DFT results

crystal; symmetry; functional; cell volume per atom [Å³ per atom]
ScNb3; P2/m; PET-OMat-S (machine-learned potential); 19.2